Computed values

With MACE-MPA-0 (machine-learned potential), we obtain for GaHfMg$_{2}$ (P4/mmm) an average volume per atom of 19.5 Å³ per atom. Calculations on Ga$_{2}$B$_{2}$NAs$_{3}$ (Amm2) with hybrid DFT (HSE06) yield a calculated VBM–CBM gap of 0.00 eV. With PBEsol+DMFT, we obtain for MnPd5 (Amm2) (-1.5% uniaxial strain along [100]) a largest screened d-shell local moment in the paramagnetic phase of 4.129 μ_B and a largest unscreened (instantaneous) d-shell local moment of 4.203 μ_B. With PET-MAD-S 1.6 (machine-learned potential), we obtain for Ca4Mg4Si3Ge (I4mm) (+0.5% biaxial strain in the (001) plane) an average volume per atom of 23.5 Å³ per atom.